Computed values

tetragonal Au15AgSn4 (space group P4/mmm, no. 123) / DFT-PBEsol (remark: without LO-TO splitting) / top optical phonon: 148 cm⁻¹
rhombohedral PbHg2ZnTe4 (space group R3m, no. 160) / PET-OMAD-S (machine-learned potential) (remark: without LO-TO splitting) / top optical phonon: 168 cm⁻¹